La₂BiO₂(112) slab (No. 63) by r²SCAN => surface formation energy 0.8 J m-2
strontium lutetium oxide (SrLu₂O₄) (No. 63), (130) surface by r²SCAN => surface formation energy 1.0 J m-2
BaPt₂Cu(0001) slab (No. 166) by r²SCAN => surface formation energy 0.8 J m-2
Li2CaSnS4 (I-42m), (103) surface by r²SCAN+rVV10 (remark: perhaps lowered by a distortion) => surface formation energy 0.6 J m-2
radium fluoride (RaF₂) (No. 225), (331) surface by r²SCAN => surface formation energy 0.4 J m-2
Cs4Te2Se3S (Pm), (021) surface by r²SCAN+rVV10 => surface formation energy 0.3 J m-2
D019 Ti₃In(30-31) slab by r²SCAN => surface formation energy 1.9 J m-2
BeHfN₂(01-13) slab (No. 156) by r²SCAN (remark: may be polar) => surface formation energy 1.8 J m-2
MgGe₄Te₅(0001) slab (No. 166) by r²SCAN+rVV10 => surface formation energy 0.4 J m-2
Mg3InGaSn3Sb8 (P-4), (111) surface by r²SCAN (remark: may be polar) => surface formation energy 0.5 J m-2
YAlTeO₆(10-11) slab (No. 163) by r²SCAN (remark: may be polar) => surface formation energy 1.6 J m-2
wurtzite boron arsenide(11-20) slab (No. 186) by r²SCAN+rVV10 => surface formation energy 1.5 J m-2